DFT results

DFT-r2SCAN run on tetragonal TiCuGeAs [No. 129] finished: bare intraband plasma frequency ħω_p = 2.86 eV, smallest principal Drude plasma energy ħω_p = 1.80 eV, lowest plasmon excitation energy = 18.69 eV, total solar absorptance of an opaque surface = 45 %, luminous transmittance of a 10 nm thick film = 21 %, hyperbolic spectral bandwidth Δ(ħω) = 0.00 eV
DFT-r2SCAN run on La3FeSn3 [C2/m] finished: elastic constant C46 = -0.1 GPa
DFT-r2SCAN run on monoclinic SrZnC [No. 12] finished: Re εr at 633 nm wavelength = -4.1, absorptive part ε2 of the complex permittivity for 633 nm light = 5.6
r²SCAN+U run on orthorhombic BiNiB₃O₇ [No. 39] finished: bulk elastic modulus = 161 GPa
r²SCAN with spin–orbit coupling run on Sr5PoSe4 [I4/m] finished: magnitude of the valence-band spin splitting = 0.00 meV, VB spin-splitting coefficient α = 0.00 eV Å, CB spin splitting = 0.00 meV, conduction band spin splitting parameter αc = 0.00 eV Å
DFT-r2SCAN run on orthorhombic CaLa₂Ni₂ [No. 65] finished: mean atomic volume = 26.7 A^3/atom
r²SCAN+rVV10 run on monoclinic GaSbTe₃ [No. 11] finished: gallium electric field gradient (Vzz) = -5.41 ×10²¹ V/m², EFG asymmetry (Ga) = 0.02, Ga quadrupolar coupling magnitude = 22.4 MHz, frequency of the uppermost Ga NQR line = 11.2 MHz, antimony electric field gradient (Vzz) = 2.30 ×10²¹ V/m², EFG asymmetry (Sb) = 1
DFT-HSE06 run on monoclinic Zr₄CTe₅ [No. 12] finished: theoretical VBM–CBM gap = 0.00 eV